Simulation summary

According to PBEsol, the (10$\bar{1}$0) face of Sn$_{3}$SeTe$_{2}$ (No. 164) (3.8 Å film) has a surface energy of 0.55 J/m2.

At the r2SCAN level, the (100) face of LaSi$_{2}$NbO$_{8}$ (No. 119) (3.4 Å film) (remark: doubtful: it includes the strain energy of another functional's geometry) shows a surface energy of 0.91 J/m2.

At the PBEsol level, the (001) surface of Ni2Cu3 (Immm) (6.2 Å film) shows a surface energy of 2.04 J/m2.

At the vdW-DF-C09 level, the (010) face of Ag-Al compound AgAl$_{3}$ (No. 166) (4.3 Å film) (remark: doubtful: it includes the strain energy of another functional's geometry) shows a surface energy of 1.32 J/m2.

At the LDA level, the (010) face of TiTaGe$_{2}$ (titanium tantalum germanide) (No. 38) (4.5 Å film) shows a surface energy of 1.91 J/m2.

At the PBEsol level, the (11$\bar{2}$0) face of ZnSnN$_{2}$ (zinc tin nitride) (No. 156) (6.8 Å film) shows a surface energy of 1.29 J/m2.

Experiment gives Fe (Im-3m) a mean surface energy of 2.1 J/m² (generally measured just below the melting point). According to PBE, the (110) face of bcc Fe (No. 229) (4.0 Å film) has a surface energy of 2.42 J/m2.

At the LDA level, the (001) face of pyrite-type GeO$_{2}$ (7.1 Å film) (remark: doubtful: it includes the strain energy of another functional's geometry) shows a surface energy of 2.04 J/m2.

According to MACE-MPA-0 (machine-learned potential), the (010) face of LaTaO$_{4}$ (lanthanum tantalum oxide) (No. 36) (14.7 Å film) has a surface energy of 0.70 J/m2.

According to PBE, the (11-20) surface of Ga3Al2P5 (R3m) (5.8 Å film) has a surface energy of 0.86 J/m2.

At the EAM (force field) level, the (11$\bar{2}$0) face of Pt-Cu compound PtCu (No. 187) (5.5 Å film) shows a surface energy of 2.57 J/m2.

At the rVV10 level, the (100) face of VCo$_{2}$NiSi$_{2}$ (vanadium cobalt nickel silicide) (No. 31) (5.4 Å film) (remark: doubtful: it includes the strain energy of another functional's geometry) shows a surface energy of 2.42 J/m2.

When the (110) surface of GaP (F-43m) is measured, the surface energy is 1.5 J/m² (single crystal, (110) face, indentation bend fracture). According to PBE, the (110) face of cubic GaP (11.7 Å film) has a surface energy of 0.75 J/m2.

At the PET-OMat-S (machine-learned potential) level, the (11$\bar{2}$0) face of Cd$_{2}$Zn$_{3}$S$_{3}$Se$_{2}$ (No. 160) (5.9 Å film) shows a surface energy of 0.29 J/m2.

According to PBE, the (110) surface of HgTe (F-43m) (9.2 Å film) (remark: doubtful: it includes the strain energy of another functional's geometry) has a surface energy of 0.09 J/m2.

According to PBEsol, the (100) face of SrPd$_{2}$P$_{2}$ (strontium palladium phosphide) (No. 139) (4.2 Å film) has a surface energy of 0.92 J/m2.

According to PBE, the (11-20) surface of TiSiC2 (P3m1) (6.4 Å film) has a surface energy of 1.93 J/m2.

At the r²SCAN+rVV10 level, the (001) face of ullmannite-type PdSbS (No. 198) (6.3 Å film) (remark: doubtful: it includes the strain energy of another functional's geometry) shows a surface energy of 0.73 J/m2.

At the PET-OMat-S (machine-learned potential) level, the (10$\bar{1}$0) face of Li-Ag-Zn compound Li$_{6}$AgZn (No. 166) (5.2 Å film) shows a surface energy of 0.53 J/m2.

At the r2SCAN level, the (100) face of BaZnPF (No. 129) (6.3 Å film) (remark: doubtful: it includes the strain energy of another functional's geometry) shows a surface energy of 0.74 J/m2.

At the PBEsol level, the (100) face of Ag-Al compound AgAl$_{5}$ (No. 12) (14.0 Å film) shows a surface energy of 0.97 J/m2.

At the r²SCAN+rVV10 level, the (10$\bar{1}$0) face of WAs (tungsten arsenide) (No. 186) (10.5 Å film) (remark: doubtful: it includes the strain energy of another functional's geometry) shows a surface energy of -0.31 J/m2.

At the optB86b-vdW level, the (11$\bar{2}$0) face of CdZnSSe (No. 160) (12.0 Å film) (remark: doubtful: it includes the strain energy of another functional's geometry) shows a surface energy of 0.37 J/m2.

At the PET-MAD-S 1.6 (machine-learned potential) level, the (100) face of Pt-Cu compound PtCu$_{2}$ (No. 12) (4.0 Å film) shows a surface energy of 2.07 J/m2.

According to PBEsol, the (001) face of Ta$_{2}$NbGe$_{4}$Si$_{2}$ (No. 21) (13.4 Å film) has a surface energy of 2.06 J/m2.

At the PBE level, the (100) face of MnAs (manganese arsenide) (No. 62) (8.1 Å film) (remark: doubtful: it includes the strain energy of another functional's geometry) shows a surface energy of 1.36 J/m2.

According to MACE-MPA-0 (machine-learned potential), the (100) face of HfSnO$_{4}$ (hafnium tin oxide) (No. 113) (4.8 Å film) has a surface energy of 1.07 J/m2.

At the PBEsol level, the (001) face of NaCl-type InTe (18.5 Å film) (remark: doubtful) shows a surface energy of 0.31 J/m2.

According to SevenNet-0 (machine-learned potential), the (010) surface of Pd2Al (Pnma) (4.1 Å film) has a surface energy of 1.48 J/m2.

At the PBEsol level, the (11$\bar{2}$0) face of ordered Hg$_{0.25}$Zn$_{0.75}$S (No. 156) (5.8 Å film) shows a surface energy of 0.38 J/m2.

At the PBE level, the (001) surface of TaNi2 (I4/mmm) (15.6 Å film) (remark: doubtful: it includes the strain energy of another functional's geometry) shows a surface energy of 2.39 J/m2.

At the PET-MAD-S 1.6 (machine-learned potential) level, the (010) face of TaNbCN (No. 8) (7.5 Å film) shows a surface energy of 3.29 J/m2.